## SrZrP2 (R-3m, #166)
DFT-r2SCAN results
lightness in the CIE L*a*b* color space: 69
redness (a*): -1
colour coordinate b*: 20
CIELAB chroma C*: 20